Calculated properties

Q: What does HSE06 hybrid DFT give for a neutral Ga monovacancy (site 2 of 2) in tetragonal ordered In₀.₄Ga₀.₆P (I4̄m2) (30-atom cell, from the pure elements) (remark: doubtful: it includes the strain energy of another functional's geometry)?
A: The formation enthalpy is 5.2 eV.

Task: estimate the HSE06 hybrid DFT result for a neutral Ni monovacancy (site 3 of 3) in hexagonal NbNi₇ (P6̄m2) (24-atom cell, Nb-rich) (remark: doubtful: it includes the strain energy of another functional's geometry).
Answer: formation enthalpy 1.5 eV

Task: estimate the r2SCAN meta-GGA result for a neutral H interstitial in trigonal RbLiPdF₆ (P312) (27-atom cell, from the pure elements).
Answer: formation enthalpy -0.6 eV

Q: What does MACE-MPA-0 (machine-learned potential) give for a neutral Ru monovacancy in tetragonal Hf₃Ru₂Ir (P4/mmm) (24-atom cell, from the pure elements)?
A: The formation enthalpy is 2.5 eV.

Q: What does r2SCAN meta-GGA give for a neutral Co interstitial in Ti5Co2 (C2/c) (28-atom cell, Co-rich)?
A: The formation enthalpy is 0.2 eV.

Q: What does SevenNet-0 (machine-learned potential) give for a neutral Li monovacancy in trigonal LiLuTe₂ (P3̄m1) (36-atom cell, from the pure elements)?
A: The formation enthalpy is 1.3 eV.

Q: What does PET-OMat-S (machine-learned potential) give for a neutral Ge monovacancy in monoclinic Li₄Sr₃Ge₂N₆ (C2/m) (45-atom cell, from the pure elements)?
A: The formation enthalpy is 6.7 eV.

Task: estimate the DFT (PBEsol) result for a neutral Ni monovacancy (site 3 of 3) in orthorhombic PtNi₅Al₆ (Pmmm) (24-atom cell, from the pure elements).
Answer: formation enthalpy 1.1 eV